First-principles data

1. the intermediate in the aqueous cleavage of the Ti-O bond of Ti(OH)2F-OTi(OH)3 (a cluster model of TiO2) by HF, 3 further explicit waters, etchant at 1 mol/L, a path on which the metal first binds the new group; at this point: with the bond whole and a new group other than water on the metal: ωB97M-V/SMD//B3LYP-D4 Ti(central)–O(leaving) Wiberg index 1.25, IAO-derived charge of the titanium center 1.52 e, leaving-oxygen IAO charge -0.71 e
2. initial intermediate of aqueous F⁻ cleavage of the Ti-O bond in Ti(OH)F2-OTi(OH)3, a cluster model for TiO2, 3 further explicit waters, etchant at 1 mol/L, a path on which the metal first binds the new group; at this point: with the bond whole and a new group other than water on the metal: ωB97M-V/SMD//B3LYP-D4 Ti(central)–O(leaving) Wiberg index 1.26, IAO-derived charge of the titanium center 1.56 e, leaving-oxygen IAO charge -0.73 e
3. first intermediate in the aqueous cleavage of the Ti-O bond of Ti(OSiH3)2(OH)-OSiH3 (a cluster model of a silicate of Ti) by HF with H3O⁺, 3 further explicit waters, etchant at 1 mol/L, its parts already together, a path on which the metal first binds the new group; at this point: with the bond whole and a new group other than water on the metal: ωB97M-V/SMD//B3LYP-D4 Ti(central)–O(leaving) Wiberg index 0.56, IAO-derived charge of the titanium center 1.51 e, leaving-oxygen IAO charge -0.93 e, new-bond Ti–F Wiberg index 0.71
4. third transition state for cleavage of the Ti–O bond in the TiO2 cluster model Ti(OH)3-OTi(OH)3 by HF2⁻ in aqueous solution, 1 further explicit water, etchant at 1 mol/L, a path on which the metal first binds the new group; at this point: Ti-O breaks: ωB97M-V/SMD//B3LYP-D4 Ti(central)–O(leaving) Wiberg index 0.05, IAO-derived charge of the titanium center 1.46 e, leaving-oxygen IAO charge -0.78 e
5. transition state of neutral hydrolysis of the Ti-O bond in Ti(OH)3-OTi(OH)3 (TiO2 cluster) in aqueous solution, no further explicit waters, etchant at 1 mol/L, hydrolysis; at this point: Ti-O breaks: ωB97M-V/SMD//B3LYP-D4 Ti(central)–O(leaving) Wiberg index 0.07, IAO-derived charge of the titanium center 1.52 e, leaving-oxygen IAO charge -0.77 e